Computed values

Formula	Symmetry	Case	measured	Theory	Remark	Result
tetragonal Ta3Cu5	P4/mmm	-	-	GAM	-	mean density of states in a window of roughly ±0.2 eV centred on E_F 0.844 states/eV per atom
trigonal W3ZrS7Te	P3m1	at 2 gigapascals	-	revTPSS	doubtful: the average over energy may be far from the value at the Fermi level itself, and can even change the other way	mean density of states in a window of roughly ±0.4 eV centred on E_F 0.157 states/eV per atom
orthorhombic BaSrMg2Zn2N4	Amm2	-	-	r2SCAN	-	mass density 4.361 g cm⁻³; average nearest-neighbor distance 1.993 Å; a-axis length 5.350 Å; b-axis lattice constant 5.347 Å; unit-cell parameter c 12.25 Å; mean first-shell distance at the Mg site 2.497 Å
stannite Cu2ZnGeS4	I-42m	+2% uniaxial strain along [001]	unstrained Cu2ZnGeS4 (stannite, I-42m): band gap 2.25 eV (300 K, direct)	rSCAN	-	calculated bandgap energy 0.84 eV
cubic Pt6GaSn	Fm-3m	at 6 gigapascals	-	OFR2	-	calculated bandgap energy 0.00 eV
rhombohedral BiInS3	R3m	keeping the BiInSe3 lattice	-	HSE06+D3	doubtful	hole effective mass (harmonic mean over directions) 1.086 m_e
tetragonal InAl4P4As	I-4	-	-	r2SCAN	-	volume per atom 21.9 Å³/atom
n-butane (C4H10)	-	ε_biax = -2.4% in the (001) plane	-	r²SCAN+D3(BJ)	doubtful: two programs disagree under rVV10	volume per atom 7.2 Å³/atom
RuB	P-6m2	+1.6% uniaxial strain along [11-20]	-	TPSS	-	mean density of states in a window of roughly ±0.2 eV centred on E_F 0.292 states/eV per atom; mean Fermi speed 6.384 10⁵ m/s
cubic perovskite BaSnO3	-	at 2 gigapascals	BaSnO3 (cubic, Pm-3m) at ambient pressure: longitudinal speed of sound 6373 m/s, or 6.373 km/s (ceramic, ultrasonic pulse-echo), transverse speed of sound 3814 m/s (ceramic, about 95% dense, ultrasonic pulse-echo), Debye temperature 522 K (ceramic, from elastic constants)	PET-OMAD-S (machine-learned potential)	-	polycrystalline longitudinal sound velocity 6.306 km/s; transverse acoustic velocity v_T in polycrystalline form 3.680 km/s; θ_D from elastic constants 505.9 K
rhombohedral Ba3Sc4O9	R3	keeping the Sr3Sc4O9 lattice	-	DD-r²SCANH	-	calculated bandgap energy 5.82 eV
monoclinic ScBN2	C2/m	under uniaxial strain of +2% in the [100] direction	-	rev-vdW-DF2	-	mean density of states in a window of roughly ±0.2 eV centred on E_F 0.136 states/eV per atom
orthorhombic YRuIr	Imma	-	-	PET-OMat-S (machine-learned potential)	-	formation energy per atom -0.57 eV/atom
tetragonal CaAuAg3	I4mm	-	-	SOGGA	-	volume per atom 20.5 Å³/atom
trigonal ScTiHfN	P-3m1	-	-	SCAN+rVV10	-	volume per atom 15.8 Å³/atom
hexagonal FeGa6Ge2	P-62m	-	-	MACE-MPA-0 (machine-learned potential)	-	volume per atom 17.1 Å³/atom